Simulation summary

DFT-PBE gives Zn6PAs3 [R-3m, no. 166] a N(EF) of 0.178 states/eV per atom.
vdW-DF predicts that Sn3C [P3m1] has a N(EF) of 0.557 states/eV per atom.
DFT-PBE predicts that the palladium bismuth antimonide Pd2BiSb [P-6m2, no. 187] has a N(EF) of 0.477 states/eV per atom and an average vF of 8.402 10⁵ m/s.
DFT (LDA) gives the titanium iron tin carbide Ti2Fe4SnC [P4/mmm, no. 123] ((100) in-plane biaxial strain of -1.2%) a N(EF) of 0.169 states/eV per atom, a strain energy of 3.633 meV per atom and an average of the two in-plane principal stresses (tension taken as positive) of -4.715 GPa.
DFT-r2SCAN gives the zirconium niobium carbide ZrNbC2 [R-3m, no. 166] a N(EF) of 0.307 states/eV per atom and an average vF of 7.260 10⁵ m/s.
DFT (LDA) predicts that the titanium zirconium germanide TiZrGe2 [Amm2, no. 38] (with the lattice vectors of TiTaGe2) has a N(EF) of 0.889 states/eV per atom and an average vF of 3.633 10⁵ m/s.
DFT-r2SCAN gives Ni2GeSi [Pmc21, no. 26] (-1.2% uniaxial deformation along [100]) a N(EF) of 0.281 states/eV per atom.
optB86b-vdW predicts that ZnGeN2 [P-6m2] (on the lattice of ZnSiN2) has a N(EF) of 0.305 states/eV per atom.